Calculated properties

crystal & space group & system & theory & remark & result & observed \\
\hline
rhombohedral InGa$_4$P$_5$ & R3m & neutral P vacancy (site 5 of 5), 30-atom cell, from the pure elements & BLYP+D3(BJ) & doubtful: it includes the strain energy of another functional's geometry & defect formation enthalpy ΔH$_f$ 2.98 eV & - \\
Gd$_2$Zr$_2$O$_7$ pyrochlore & - & F dopant on an O site (next to 2 Zr), 1 in 28 & PBEsol & - & calculated max. energy gap near E$_F$ 2.059 eV; calculated gap between the highest occupied and lowest unoccupied levels 0.417 eV & - \\
monoclinic W$_3$Si$_5$Ge & C2 & - & PET-OMAD-S (machine-learned potential) & - & incompressibility 211 GPa & - \\
monoclinic Zn$_2$Sn$_2$GeO$_8$ & C2/m & - & PBEsol & - & minimum distance between any two atoms 1.883 Å & - \\
tetragonal TiHg (110) surface & P4/mmm & 12.7 Å film & PBEsol & doubtful & surface formation energy 1.41 J/m^2 & - \\
trigonal K$_2$BaTa$_3$O$_9$ & P-3m1 & neutral Ba self-interstitial, 30-atom cell, from the pure elements & PBEsol & - & defect formation enthalpy ΔH$_f$ 4.18 eV & - \\
trigonal Sr$_3$ZrFe$_2$O$_9$ & P-3m1 & neutral Sr vacancy (site 1 of 2), 45-atom cell, from the pure elements & r2SCAN & - & defect formation enthalpy ΔH$_f$ 8.51 eV & - \\
L12 MnPt$_3$ & Pm-3m & Ir dopant on a Pt site, 4.17% Ir & PBEsol & - & unit cell dimension a 3.869 Å; doped-site bond distance d$_{avg}$, averaged over the 12 nearest neighbours 2.718 Å; volume change per atom -0.354 % & - \\
LaPdGa2Ge & C2 & - & PBEsol & doubtful: it relaxed to a cell whose proportions differ from the given one's by over 8% & near-Fermi-level density of states (DOS, window half-width ≈ 0.4 eV) 0.263 states/eV per atom & - \\
tetragonal BaWO$_4$ & - & Mg dopant on a W site, 12.5% Mg & PBEsol & - & calculated max. energy gap near E$_F$ 3.583 eV; calculated gap between the highest occupied and lowest unoccupied levels 0.173 eV & - \\
hexagonal Ca$_2$MgRh$_3$ & P6$_3$/mmc & - & r2SCAN+rVV10 & - & volume 18.3 Å³ per atom & - \\
monoclinic NiCu$_5$ & C2/m & - & MEAM (force field) & - & volume 11.6 Å³ per atom & - \\
tetragonal LaZrPd$_2$ & P4/mmm & - & r2SCAN+rVV10 & - & near-Fermi-level density of states (DOS, window half-width ≈ 0.2 eV) 0.824 states/eV per atom; mean carrier speed at the Fermi energy 4.247 10⁵ m/s & - \\
CuMoO$_4$-III & - & Co dopant on a Mo site, 1 in 4 & r2SCAN & not the ground state & unit cell dimension a 4.595 Å; b-axis lattice constant 4.833 Å; cell length c 5.720 Å; doped-site bond distance d$_{avg}$, averaged over the 6 nearest neighbours 1.868 Å; volume change per atom -5.550 % & - \\
chalcopyrite AgGaSe2 & I-42d & Ta substituting for Ag, 1 in 10 & HISS & - & calculated max. energy gap near E$_F$ 1.760 eV & undoped AgGaSe2 (chalcopyrite, I-42d): band gap = 1.85 eV \\
elpasolite Cs$_2$NaYCl$_6$ & - & Se dopant on a Cl site, 1 in 24 & HSE06+SOC & doubtful: a hybrid seldom loses a moment, so this one has probably kept a false state from its start & calculated max. energy gap near E$_F$ 3.441 eV; calculated gap between the highest occupied and lowest unoccupied levels 1.916 eV; total magnetic moment per cell 0.085 μB; largest local spin magnetic moment μ$_{spin}$ 0.045 μB & - \\